Compound & Symmetry & Case & Method & Result \\
\hline
orthorhombic intermetallic La$_{3}$PdPt$_{3}$Ga$_{4}$ & Imm2 & - & PET-MAD-S 1.6 (machine-learned potential) & transverse acoustic velocity v$_{T}$ in polycrystalline form 1.295 km s⁻¹; θ$_{D}$^el 157.4 K \\
Sr3TiFe2O9 & P-3m1 & Ru substituting for Fe, 1 in 6 & r²SCAN & DOS near E$_{F}$ (about ±0.4 eV) 0.062 states/eV per atom; total spin moment per cell 24 Bohr magnetons; maximum local spin moment 3.766 Bohr magnetons \\